First-principles data

[HISS] IrPt, (001) film, about 8 Å thick: DOS within ~0.2 eV of E_F = 0.812 states/eV per atom